Calculated properties

Task: estimate the HSE06 hybrid DFT result for rhombohedral KSiB₃ in R3̄m, No. 166.
Answer: calculated band gap 3.21 eV